## Si(100)-(2×1), with one Cl on each dimer atom, etch step (*Ge)(*Si)(*SiCl)SiCl + HCl(g) → (*Ge)(*Si)SiCl2 + *SiHCl (HCl breaking the Si-Si dimer bond; Ge in place of one of the site's Si neighbours), 1.18 nm² cell
HSE06-D3(BJ)//r2SCAN+rVV10 results
remark: r2SCAN+rVV10 missed its lab check on barriers; a lower path may exist
activation barrier (from the adsorbed state): 1.84 eV
transition-state energy (relative to the separated reactants): 1.67 eV
reverse barrier: 1.79 eV
overall barrier (largest rise from any state to a later one): 1.84 eV

## gallium(III) phosphide (GaP), As replacing Ga, in the growth that favours it most, with chemical potentials relative to the elements of 0 eV for As and -1.05 eV for Ga
r2SCAN with HSE06 band edges results
remark: not checked against measurements
formation energy with Fermi level at valence band top (charge +2): 0.16 eV
formation energy with Fermi level at valence band top (charge +1): 0.74 eV
formation energy with Fermi level at valence band top (charge 0): 1.84 eV
formation energy with Fermi level at valence band top (charge -1): 3.95 eV
formation energy with Fermi level at valence band top (charge -2): 6.28 eV
formation energy with Fermi level in mid gap: 1.84 eV

## amorphous TiO2 with 4.1 OH/nm², reaction HfCpCl3 → Hf(C5H5)Cl2* + Cl* (HfCpCl3 = trichloro(cyclopentadienyl)hafnium), 1.46 nm² cell
rev-vdW-DF2//r2SCAN+rVV10 results
remark: r2SCAN+rVV10 missed its lab check on barriers; one patch of a glass that a learned potential made; the saddle may be that of another motion
activation barrier (from the adsorbed state): 0.35 eV
transition-state energy (relative to the separated reactants): -1.10 eV

## OH/W(110), clean surface, coverage 0.88 per nm², intact
r2SCAN+rVV10 results
net Bader charge on the adsorbate: -0.67 e
work function change on adsorption: -0.45 eV
magnitude of the adsorbate's Hirshfeld spin moment: 0.00 μB

## SiBrI3* → SiBrI2* + I* on the Si-terminated tetragonal WSi2(112) surface
harmonic transition-state theory on rev-vdW-DF2 results
remark: this method missed its lab check on barriers
log10 of the backward rate constant in s⁻¹ (300 °C, per site at unit coverages): 8.7
log10 of the reaction probability per collision from the gas (300 °C): 0.0

## antipolar orthorhombic Pbca Hf0.5Zr0.5O2 with a samarium cation fraction of 12.5% and a compensating oxygen-vacancy concentration of 3.12% of O sites, stress-free, one quasi-random Hf14Zr14Sm4O62 cell
r2SCAN results
remark: not checked against measurements; the polar phase is strongly distorted
energy relative to the polar Pca21 phase: -1.6 meV per formula unit

## half-monolayer (2×1) phase of O in triply coordinated sites on Mo(110), Cl atom (bonded to 3 Mo of the surface) of the adsorbed product of the step HfCl4 → HfCl3* + Cl*, coverage 0.89 per nm²
PBEsol ΔSCF on r2SCAN+rVV10 geometries results
remark: its lab check passed, but had no case like this; the product may have lower forms
core-level Cl 2p3/2 binding energy (from the Fermi level, calibrated to one measured line): 199.06 eV

## gallium(III) nitride (GaN), Pd replacing Ga, in its lowest form at each charge
DD-r2SCAN results
remark: not checked against measurements
relaxation volume (charge 0): 5.4 Å³
slope of the formation energy with tensile biaxial strain in the (001) plane (charge 0): -104 meV/%
slope of the formation energy with tensile strain under uniaxial stress along [100] (charge 0): -35 meV/%

## hydroxylated monoclinic ZrO2(-111), with 4.5 bridging OH per nm², reaction C6H11* + H2O → C6H12O + H* at a full inhibitor layer of 3-hexyne (bound by hexyne + H* → C6H11*; 3.0 per nm²), 1.33 nm² cell, gas at 10 Pa
transition-state theory on ωB97M-V//r2SCAN+rVV10 results
remark: r2SCAN+rVV10 missed its lab check on layers' densities and losses; a higher saddle may lie on the way; with estimated vibrations
log10 of the rate constant of the reaction from the adsorbed state in s⁻¹ (250 °C): -14.5

## regular Al-O bond near the interface of Al2O3 on Ga-terminated GaAs(001), 1.2 Å into the amorphous Al2O3 from interface 1, the upper cation-terminated (001) face of GaAs against Al2O3, total charge 0, reaction: Al-O + H2O → Al-OH + H-O
RPBE results
remark: one path at one site in one model; not checked against measurements
energy of the initial state relative to the neutral site alone and H2O in the gas: 0.18 eV
energy of the transition state relative to the neutral site alone and H2O in the gas: 1.16 eV
energy of the final state relative to the neutral site alone and H2O in the gas: 1.07 eV

## hydroxylated (0001) surface of α-Al2O3 at a bridging OH coverage of 15.3 nm⁻², band of the bend of OH bonded to two Al (mixed with the bend of OH bonded to two Al and Hf; the highest in wavenumber of 4 such; one mode per cell) at the reacting site after the step O-H* + Hf(MeCp)2Me(OMe) → O-Hf(MeCp)2(OMe)* + CH4, 1.4 nm² cell
r2SCAN+rVV10 results
remark: such values missed their lab check in r2SCAN+rVV10; the product may have lower forms
harmonic wavenumber: 993 cm-1
harmonic wavenumber with D in place of H: 765 cm-1

## the gas-phase ion-pair formation e⁻ + SiF2(NHMe) → SiF2⁻ + NHMe⁺ (rearranged) + e⁻
CCSD(T)//ωB97X-D3(BJ) results
remark: not checked against measurements
thermochemical threshold energy at 0 K: 7.98 eV

## polar orthorhombic (Pca21) HfO2 with Zr on 75% of the cation sites, with the dopants filling adjacent cation planes in turn, normal to the polar phase's b axis, stress-free, Zr24Hf8O64 cell
PBEsol results
remark: not checked against measurements
Hill bulk modulus: 212 GPa
Hill shear modulus: 106 GPa

## oxygen vacancy in amorphous indium–gallium–zinc oxide (In:Ga:Zn atomic ratio 2:1:3), 162-atom sample no. 5
DD-PBE0 results
remark: a learned potential made the glass; not checked against measurements
long-range migration barrier from the deepest site (charge +2): 1.37 eV

## gas-phase reaction TiCp(NMe2)3 + H2O → Ti(NMe2)3(OH) + CpH
transition-state theory on CCSD(T)//PBE0-D3(BJ) results
remark: not checked against measurements; the barrier from the reactants' complex may be much higher
log10 of the rate per molecule in s⁻¹ under 100 Pa of the co-reactant (200 °C): -8.7
log10 of the rate per molecule in s⁻¹ under 100 Pa of the co-reactant (300 °C): -6.8
log10 of the rate per molecule in s⁻¹ under 100 Pa of the co-reactant (400 °C): -5.4

## reaction RuO(dmpd)* → Ru(dmpd)* + O* on Ru(0001), dmpd: 2,4-dimethylpentadienyl
rev-vdW-DF2 results
remark: this method puts whole depositions too far uphill
reaction energy (each species adsorbed separately): -0.22 eV

## MgO [Fm-3m], vacancy of Mg next to a vacancy of Mg, charge -2, spin 1, about D2h symmetry, nucleus: Mg with 6 O at 2.04 to 2.16 Å, 2.11 Å from the atom with the most spin, mean of 4 alike
HSE06 results
remark: the isotropic part lacks core polarization
principal ²⁵Mg hyperfine value (smallest in size): 0.88 MHz
principal ²⁵Mg hyperfine value (middle in size): 1.27 MHz
principal ²⁵Mg hyperfine value (largest in size): 1.36 MHz

## HfO2 on GaAs(001) (Ga-term.), O atom (bonded to 3 Hf at 2.04 to 2.14 Å; 6.1 Å into the amorphous HfO2 from the interface) in a stack
HSE06 ΔSCF results
remark: atoms' shifts narrowly missed their lab check; one small model of the interface
core-level O 1s binding-energy shift (relative to the mean line inside the amorphous HfO2): 0.31 eV

## cleavage of the Ti–O bond by NH3 in water for the Ti(OH)3-OTi(OH)3 cluster model of TiO2, 3 further explicit waters, etchant at 1 mol/L, a path on which the metal first binds the new group
LC-ωPBE-D3(BJ)/SMD//B3LYP-D4 results
remark: this method missed its lab check; includes the metal's uptake of water; the metal may hold too few waters; forms with a further bridge, which can be much lower, were left out
Gibbs energy of the reactant complex relative to the separated reactants (25 °C): -12.8 kJ/mol
Gibbs energy of the first transition state relative to the separated reactants (Ti-N forms, 25 °C): 35.5 kJ/mol
Gibbs energy of the first intermediate relative to the separated reactants (with the bond whole and a new group other than water on the metal, 25 °C): -2.1 kJ/mol
Gibbs energy of the second transition state relative to the separated reactants (H transfer, 25 °C): 39.0 kJ/mol
Gibbs energy of the second intermediate relative to the separated reactants (with the bond whole and a new group other than water on the metal, 25 °C): 22.2 kJ/mol
Gibbs energy of the third transition state relative to the separated reactants (Ti-O breaks, 25 °C): 46.7 kJ/mol

## amorphous SiO2 with 4.1 OH/nm², reaction O-H* + Si(nPr)(OMe)3 → O-Si(nPr)(OMe)2* + MeOH (first ligand exchange), 1.45 nm² cell
ωB97M-V//r2SCAN+rVV10 results
remark: not checked against measurements; one patch of a glass that a learned potential made
adsorption energy before reaction (negative if bound): -1.47 eV
reaction energy (from the separated reactants to the separated products): -0.94 eV
reaction energy (from the separated reactants to the adsorbed products, before desorption): -1.43 eV
desorption energy of the gaseous product: 0.50 eV

## amorphous In-Zn-O with In:Zn = 1:3, O atom (bonded to 1 In and 3 Zn; 3.75 Å from the defect) at interstitial H (charge +1; as a hydroxyl; nearest metals Zn at 2.3 Å, In at 2.7 Å, Zn at 2.7 Å, Zn at 2.8 Å and In at 2.8 Å)
r2SCAN results
remark: not checked against measurements; a learned potential made the glass; without the cell's charged background, about 0.2 eV higher per unit of positive charge; with the core hole its sign may differ
initial-state O 1s binding-energy shift (relative to its element's mean in the defect-free film): 0.40 eV
initial-state O 1s binding-energy shift (relative to the same atom without the defect): -0.06 eV

## isolated system of one neutral aluminum atom and one neutral vanadium atom, lowest electronic state found
scalar-relativistic r2SCAN results
energy of the next electron configuration found above the lowest (1.1 Å apart): 0.34 eV
energy of the next electron configuration found above the lowest (1.2 Å apart): 0.03 eV
energy of the next electron configuration found above the lowest (1.3 Å apart): 0.28 eV
energy of the next electron configuration found above the lowest (1.4 Å apart): 0.47 eV
energy of the next electron configuration found above the lowest (1.5 Å apart): 0.36 eV
energy of the next electron configuration found above the lowest (1.6 Å apart): 0.13 eV

## non-crystalline In–Ga–Zn oxide with [In]:[Ga]:[Zn] = 3:1:2, O atom (bonded to 2 In and 2 Zn; 2.83 Å from the defect) at interstitial H (charge +1; as a hydroxyl; nearest metals Zn at 2.3 Å, Zn at 2.5 Å, Zn at 2.5 Å, In at 2.6 Å and In at 2.7 Å)
r2SCAN results
remark: such values missed their lab check; a learned potential made the glass
quadrupole coupling C_Q of ¹⁷O: 3.23 MHz
field-gradient asymmetry η: 0.34

## tantalum monocarbide (TaC) [Fm-3m], N interstitial defect, most stable site, N next to 1 C
r2SCAN results
Bader charge of N: -1.52 e
Bader volume of N: 8.1 Å³